{"compound": "Ir", "space_group": "No. 225", "system": "Cl-O pair (both atoms off-center substitutionals on Ir sites), 108-site supercell, 2.48 Å apart, on lattice sites 2.72 Å apart, sharing no host neighbours, Cl beside 3 Ir, O beside 3 Ir", "method": "DFT-r2SCAN", "remark": "this method missed its lab check on indium's pairs in Cu and Ag; may include binding to the vacancies beside the guests; the interaction reaches far, so further shells and periodic images may matter", "binding energy (positive for attraction) [eV]": 1.502}
{"compound": "hexagonal Ru (ruthenium)", "space_group": "P6₃/mmc, no. 194", "system": "Ta_Ru-C_i pair, 3.60 Å pair in a 96-site cell, 2 host atoms common to both first shells, C–Ru coordination number 6", "method": "RPBE on rescaled r2SCAN geometries", "remark": "not checked against measurements", "binding energy (positive for attraction) [eV]": 0.085}